Calculated properties

(11-20) AuCoS2 surface (P63/mmc, No. 194), 6.6 Å slab; r²SCAN+rVV10; VBM depth below vacuum 5.62 eV
MgGa12 (Im-3); DFT-HSE06; electronic density of states near the Fermi level (within about 0.4 eV) 0.346 states/eV per atom
FePd6Zn5 (C2/m); BEEF-vdW; electronic density of states near the Fermi level (within about 0.4 eV) 0.408 states/eV per atom; spin polarization near the Fermi level -40.97 %; highest spin magnetic moment among all atomic sites 3.060 Bohr magnetons
ordered CaSn0.5Si0.5O3 (C2/m, No. 12); r²SCAN+D3(BJ)-ATM; E_f -2.74 eV atom⁻¹